At the one-shot HSE06 on r2SCAN+rVV10 orbitals and geometries level, a free-standing (001) slab of polar orthorhombic (Pca21) ZrO<sub>2</sub> with 2 cation layers (polar axis c, with 2 H2O taken up on each face per 27 Å² cell, faces named by its polarization as cut) (remark: the same calculation in r2SCAN+rVV10 missed its lab check; the film left that phase as it relaxed, and what it became depends on the search; rough, as the bare film leaves this phase) shows an E<sub>ads</sub> per H<sub>2</sub>O on the clean slab (negative if exothermic) of -1.069 eV. According to r2SCAN on r2SCAN+rVV10 geometries, a free-standing (001) slab of polar orthorhombic (Pca21) Hf<sub>0.5</sub>Zr<sub>0.5</sub>O<sub>2</sub> with 6 cation layers (polar axis c, Hf and Zr in alternate planes, with 1 × (F⁻ added on the positive face and H⁺ added on the negative face) per 26 Å² cell) (remark: not checked against measurements; rough, as the bare film leaves this phase) has an adsorption energy ΔE<sub>ads</sub> of HF on the bare slab, normalized per pair of surface charges added (negative if stabilizing) of -1.352 eV. According to one-shot HSE06 on r2SCAN+rVV10 orbitals and geometries, an isolated slab with 2 metal-atom layers built from bulk P42/nmc HfO<sub>2</sub> in the (001) orientation (indexed on a 3.6 × 3.6 × 5.2 Å cell, with 2 H2O taken up on each face per 25 Å² cell) (remark: the same calculation in r2SCAN+rVV10 missed its lab check; the film left that phase as it relaxed, and what it became depends on the search; the bare film was held to its symmetry) has an E<sub>ads</sub> per H<sub>2</sub>O on the clean slab (negative if exothermic) of -1.028 eV.